At the r2SCAN+rVV10 level, EuPO$_3$F (No. 11) shows a volume of 12.8 Å³ per atom.